[DFT (r2SCAN)] TiNbMoS6, sheet: work function = 6.15 eV
[hybrid DFT (HSE06)] Y8RuCu2, (110) film, about 10 Å thick (on the ordered crystal's own axes): work function = 2.98 eV
[hybrid DFT (HSE06)] Sr2As (I4/mmm, No. 139), (100) facet, slab thickness = 11.9 Å: work function = 2.61 eV
[DFT (PBEsol)] Ta3GeSi5, (001) surface slab, ~13 Å slab cut parallel to {0001} of the hexagonal parent structure, with Pt occupying the outermost Si sites: work function = 4.96 eV
[DFT (PBEsol)] NiNb2As (P21/m, No. 11), (010) facet, slab thickness = 5.4 Å: work function = 4.02 eV
[rev-vdW-DF2] Al6CuRh5 (Immm, No. 71), (001) facet, slab thickness = 12.8 Å: work function = 4.96 eV
[DFT (r2SCAN)] Pd3Cu7 (C2/m), (100) surface, 6.4 Å film (remark: doubtful): work function = 4.41 eV
[DFT (PBEsol)] SrNiSi2 (R3m), (11-20) surface, 7.8 Å film: work function = 3.46 eV
[HISS] Ni2Cr (I4/mmm, No. 139), (001) facet, slab thickness = 5.3 Å (remark: doubtful): work function = 4.06 eV
[r2SCAN+rVV10] CoZrSi (P4/nmm, No. 129), (100) facet, slab thickness = 16.7 Å: work function = 3.99 eV
[LDA+U] SnAu2Gd2 (P4/mbm, No. 127), (100) facet, slab thickness = 3.9 Å: work function = 3.98 eV
[DFT (r2SCAN)] Sc5GeTe5 (C2/m, No. 12), (100) facet, slab thickness = 12.1 Å: work function = 4.00 eV
[r2SCAN+SOC] Ag3Au2Pd2 (C2/m, No. 12), (110) facet, slab thickness = 7.3 Å: work function = 4.86 eV
[HSE06+D3(BJ)] WNbS2Se2 (C2/m, No. 12), atomically thin sheet, 2-layer stack: work function = 5.78 eV
[DFT (r2SCAN)] Fe2YBSi (I4mm, No. 107), (100) facet, slab thickness = 5.6 Å: work function = 3.88 eV
[hybrid DFT (HSE06)] TiZrHf2N2 (Amm2, No. 38), (010) facet, slab thickness = 7.5 Å: work function = 3.60 eV
[HSE12s] Cu2NiMn (I4/mmm, No. 139), (100) facet, slab thickness = 3.5 Å: work function = 3.87 eV
[SOGGA] Y4Al2O (I4/mmm), (100) surface, 4.5 Å film: work function = 2.75 eV
[DFT (PBEsol)] GaInYLa, (110) surface slab, ~8 Å thick, outermost In replaced by Sn: work function = 3.63 eV
[TASK] LaYNiCu (Amm2), (010) surface, 7.5 Å film: work function = 2.51 eV
[DFT (r2SCAN)] NiPt2PdGe2 (P3m1, No. 156), (11-20) facet, slab thickness = 8.0 Å: work function = 4.88 eV
[TM] RhTa (P2/m, No. 10), (001) facet, slab thickness = 18.1 Å: work function = 4.56 eV
[DFT (PBEsol)] HfZrAuAg (P4mm), (110) surface, 7.3 Å film: work function = 4.26 eV
[DFT (PBEsol)] Sc4SbTe3 (I4/mmm, No. 139), (100) facet, slab thickness = 5.8 Å: work function = 3.79 eV
[DFT (LDA)] NiHfAs2 (P4/nmm), (100) surface, 5.7 Å film: work function = 4.70 eV
[hybrid DFT (HSE06)] RhHfSi (Pnma, No. 62), (001) facet, slab thickness = 11.1 Å: work function = 3.71 eV
[DFT (r2SCAN)] CuY5Te4 (I4/m, No. 87), (110) facet, slab thickness = 6.7 Å: work function = 3.45 eV
[EV93] Zr5Ru (P4/mmm), (110) surface, 9.2 Å film: work function = 3.41 eV
[optB86b-vdW] IrSc2Mg, (110) surface slab, ≈9-Å-thick layer with the outermost Ir substituted by Ru, indices in the ordered crystal's lattice basis: work function = 3.82 eV
[DFT (PBEsol)] Co4Fe (R-3m, No. 166), (0001) facet, slab thickness = 12.0 Å: work function = 4.47 eV
[optB88-vdW] InZr2 (C2/m, No. 12), (001) facet, slab thickness = 20.7 Å: work function = 3.93 eV
[HSE03] Sn3InSe4 (P4/mmm, No. 123), (110) facet, slab thickness = 5.9 Å (remark: doubtful): work function = 4.20 eV